LiPt₂Y [I4/mmm], with the lattice vectors of YPt₂Cu
functional: r2SCAN meta-GGA
in-plane ρλ product: 10.68 10⁻¹⁶ Ω m²
ρλ figure of merit for c-axis transport: 11.59 10⁻¹⁶ Ω m²

VWSi₂ [P4mm]
functional: r2SCAN meta-GGA
in-plane ρλ product: 11.65 10⁻¹⁶ Ω m²
ρλ figure of merit for c-axis transport: 47.45 10⁻¹⁶ Ω m²

La2AgSi3 [P-6m2]
functional: GGA-PBEsol
in-plane ρλ product: 12.71 10⁻¹⁶ Ω m²
ρλ figure of merit for c-axis transport: 46.12 10⁻¹⁶ Ω m²
Hill-averaged Poisson ratio: 0.307
speed of sound (longitudinal, polycrystalline): 4.816 km/s
vt (polycrystal): 2.543 km/s
elastic Debye temperature θD: 302.3 K

SnInZr₂ [P4/mmm]
functional: GGA-PBEsol
in-plane ρλ product: 10.90 10⁻¹⁶ Ω m²
ρλ figure of merit for c-axis transport: 18.70 10⁻¹⁶ Ω m²
Hill-averaged Poisson ratio: 0.360
speed of sound (longitudinal, polycrystalline): 4.300 km/s
vt (polycrystal): 2.011 km/s
elastic Debye temperature θD: 242.8 K

AlTi₂N [R3m]
functional: r2SCAN+rVV10
in-plane ρλ product: 12.62 10⁻¹⁶ Ω m²
ρλ figure of merit for c-axis transport: 18.82 10⁻¹⁶ Ω m²
structural energy difference relative to the P63/mmc form: 26.15 meV atom⁻¹

ZnScSe2 [P4/mmm]
functional: r2SCAN meta-GGA
in-plane ρλ product: 12.86 10⁻¹⁶ Ω m²
ρλ figure of merit for c-axis transport: 18.47 10⁻¹⁶ Ω m²

YBaTe₂ [R3̄m]
functional: r2SCAN meta-GGA
in-plane ρλ product: 21.08 10⁻¹⁶ Ω m²
ρλ figure of merit for c-axis transport: 26.67 10⁻¹⁶ Ω m²

CuPt₂ [I4/mmm]
functional: BEEF-vdW
in-plane ρλ product: 5.614 10⁻¹⁶ Ω m²
ρλ figure of merit for c-axis transport: 8.207 10⁻¹⁶ Ω m²

rhodium aluminide (RhAl) [P4/mmm]
functional: DFT-LDA
in-plane ρλ product: 16.75 10⁻¹⁶ Ω m²
ρλ figure of merit for c-axis transport: 16.15 10⁻¹⁶ Ω m²

CuNiAgTa [I4̄m2]
functional: GGA-PBEsol
in-plane ρλ product: 13.29 10⁻¹⁶ Ω m²
ρλ figure of merit for c-axis transport: 15.60 10⁻¹⁶ Ω m²

PtLiH [P4/mmm]
functional: GGA-PBEsol
in-plane ρλ product: 12.29 10⁻¹⁶ Ω m²
ρλ figure of merit for c-axis transport: 15.17 10⁻¹⁶ Ω m²
Hill-averaged Poisson ratio: 0.292
speed of sound (longitudinal, polycrystalline): 4.033 km/s
vt (polycrystal): 2.185 km/s
elastic Debye temperature θD: 336.5 K

Ir₂VNb [P4/mmm]
functional: r2SCAN meta-GGA
in-plane ρλ product: 5.567 10⁻¹⁶ Ω m²
ρλ figure of merit for c-axis transport: 18.50 10⁻¹⁶ Ω m²

ScVN2 [R-3m]
functional: r2SCAN meta-GGA
in-plane ρλ product: 9.612 10⁻¹⁶ Ω m²
ρλ figure of merit for c-axis transport: 19.21 10⁻¹⁶ Ω m²

vanadium(II) sulfide (VS) [P6̄m2]
functional: r2SCAN meta-GGA
in-plane ρλ product: 11.57 10⁻¹⁶ Ω m²
ρλ figure of merit for c-axis transport: 6.760 10⁻¹⁶ Ω m²

AuRhMg₄ [P4/mmm]
functional: GGA-PBEsol
in-plane ρλ product: 14.85 10⁻¹⁶ Ω m²
ρλ figure of merit for c-axis transport: 17.11 10⁻¹⁶ Ω m²
Hill-averaged Poisson ratio: 0.264
speed of sound (longitudinal, polycrystalline): 4.400 km/s
vt (polycrystal): 2.490 km/s
elastic Debye temperature θD: 317.3 K

Al₃Co [P4/mmm]
functional: r2SCAN meta-GGA
in-plane ρλ product: 10.18 10⁻¹⁶ Ω m²
ρλ figure of merit for c-axis transport: 9.807 10⁻¹⁶ Ω m²